First-principles data

r2SCAN run on ZnAl4Si [I41/amd, no. 141] finished: density = 3.141 g/cm³, mean distance to the nearest neighbour = 2.575 Å, lattice constant a = 5.992 Å, lattice constant c = 11.86 Å, mean distance from the Zn site to its 8 nearest neighbours = 2.570 Å
mBEEF run on BaIrNiCu [R3m] finished: density of states within about 0.2 eV of the Fermi level = 0.599 states/eV per atom, mean Fermi velocity = 2.732 10⁵ m/s
PBEsol run on Ti4NiZn [P4/mmm] finished: volume = 14.9 Å³ per atom
r2SCAN+rVV10 run on ZnSn3O4 [Pmm2, no. 25] finished: volume = 16.9 Å³ per atom
r2SCAN run on rhombohedral perovskite LaAlO3, biaxial ε_∥ = -3%, (0001) plane finished: static permittivity = 25.2 [expt.: unstrained LaAlO3 (perovskite, R-3c): static permittivity 23 (ceramic, at microwave frequency)]
r2SCAN0 run on CaSc2ZrO6 [R3, no. 146] finished: calculated band gap = 7.28 eV
AM05 run on SrSbAs [P3m1] (remark: doubtful) finished: mean Fermi velocity = 6.060 10⁵ m/s
AM05 run on BaPd2Al [P63/mmc, no. 194] finished: calculated band gap = 0.00 eV